| Crystal | Case | Theory | Remark | Base-10 logarithm of the forward reaction rate (s⁻¹ per vacant site) for the gaseous reactant at 1 Torr and 100 °C | Base-10 logarithm of the forward reaction rate (s⁻¹ per vacant site) for the gaseous reactant at 1 Torr and 200 °C | Base-10 logarithm of the forward reaction rate (s⁻¹ per vacant site) for the gaseous reactant at 1 Torr and 300 °C | Base-10 logarithm of the forward reaction rate (s⁻¹ per vacant site) for the gaseous reactant at 1 Torr and 400 °C | log_10 k(100 °C) for barrier crossing by the adsorbed reactant (k in s⁻¹) | log_10 k(200 °C) for barrier crossing by the adsorbed reactant (k in s⁻¹) |
|---|---|---|---|---|---|---|---|---|---|
| (101)-oriented alpha-cristobalite SiO2 with a silanol number of 4.9 OH/nm2 (all single silanols) | reaction O-W(NtBu)2(NMe2)* + N2H4 → O-W(NtBu)2(NHNH2)* + HNMe2 (co-reactant's ligand exchange; following O-H* + W(NtBu)2(NMe2)2 → O-W(NtBu)2(NMe2)* + HNMe2; the grafted W is bonded to one O of the surface), 1.63 nm² cell | transition-state theory on rev-vdW-DF2//r2SCAN+rVV10 | r2SCAN+rVV10 missed its lab check on barriers; a higher saddle may lie on the way; a lower path may exist | -3.7 | -2.7 | -1.9 | -1.4 | -0.9 | 2.1 |